Calculated properties

When Fe_i in B1 magnesium oxide is calculated with DD-RSH-CAM (remark: a lower state may be missing; less sure for a partly filled d or f shell; the host's gap may be too wide; this method missed its lab check), the transition level above valence band (+3/+2) is 2.70 eV, the transition level below conduction band (+3/+2) is 5.83 eV, the transition level above valence band (+2/+1) is 5.62 eV, the transition level below conduction band (+2/+1) is 2.91 eV, the transition level above valence band (+1/0) is 7.49 eV and the transition level below conduction band (+1/0) is 1.04 eV.